Calculated properties

According to r²SCAN, hafnium indium carbide MAX phase has an unscreened plasma frequency ω_p from the r²SCAN functional of 4.19 eV, a r2SCAN resistivity of a square wire of width 8 nm at 300 K of 19.0 μΩ·cm, a r2SCAN electron-phonon resistivity at 77 K in the Ziman approximation of 1.93 μΩ·cm, a phonon-limited (1/ρ)(dρ/dT) at T = 300 K from r2SCAN of 0.38 % per K, an electron mean free time in the Drude model at 300 K of 22.2 fs and a resistivity anisotropy ρ_max/ρ_min (r2SCAN) of 5.03.